{"compound": "ZB indium(III) phosphide", "system": "indium–phosphorus divacancy (V_In–V_P), charge +1, spin 1/2, about Cs symmetry, nucleus: In with 4 P at 2.56 Å, 4.8 Å from the atom with the most spin", "method": "r2SCAN on HSE06 geometries", "remark": "the isotropic part lacks core polarization; in a test radical the isotropic part was over 25% off the all-electron value", "indium-115 isotropic HFC constant [MHz]": -16.1, "axial component of the ¹¹⁵In hyperfine tensor, (A∥ − a_iso)/2 [MHz]": -0.55}
{"compound": "InGaZnO4", "space_group": "P2/m", "system": "Al on Ga's site next to interstitial O, Ga and Zn ordered in rows, charge +1, spin 1/2, about Cs symmetry, nucleus: In with 6 O at 2.09 to 2.27 Å, 3.01 Å from the atom with the most spin, mean of 2 alike", "method": "DD-PBE0 on HSE06 geometries", "remark": "the isotropic part lacks core polarization", "indium-115 isotropic HFC constant [MHz]": -68.5, "axial component of the ¹¹⁵In hyperfine tensor, (A∥ − a_iso)/2 [MHz]": 6.30}
{"compound": "bixbyite indium(III) oxide", "system": "interstitial O (Oᵢ), charge -1, spin 1/2, about C1 symmetry, nucleus: In with 7 O at 2.18 to 2.43 Å, 2.43 Å from the atom with the most spin", "method": "r2SCAN on HSE06 geometries", "remark": "this charge is never the stable one; the isotropic part lacks core polarization", "indium-115 isotropic HFC constant [MHz]": -45.5, "axial component of the ¹¹⁵In hyperfine tensor, (A∥ − a_iso)/2 [MHz]": -1.05}
{"compound": "diamond cubic silicon", "space_group": "Fd-3m, cubic", "system": "In-vacancy complex (In_Si–V_Si), charge 0, spin 1/2, about C2h symmetry, nucleus: In with 6 Si at 2.85 to 2.87 Å, part of the defect, 2.85 Å from the atom with the most spin", "method": "DD-PBE0 on HSE06 geometries", "remark": "sensitive to the k-mesh; the isotropic part lacks core polarization", "indium-115 isotropic HFC constant [MHz]": -261, "axial component of the ¹¹⁵In hyperfine tensor, (A∥ − a_iso)/2 [MHz]": -1.83}
{"compound": "wurtzite zinc(II) oxide", "space_group": "P6₃mc, hexagonal", "system": "In dopant on a Zn site neighboring a Zn vacancy (In_Zn–V_Zn), charge +1, spin 1, about Cs symmetry, nucleus: In with 4 O at 1.99 to 2.14 Å, part of the defect, 4.57 Å from the atom with the most spin", "method": "r2SCAN on HSE06 geometries", "remark": "the isotropic part lacks core polarization", "indium-115 isotropic HFC constant [MHz]": -12.4, "axial component of the ¹¹⁵In hyperfine tensor, (A∥ − a_iso)/2 [MHz]": 0.29}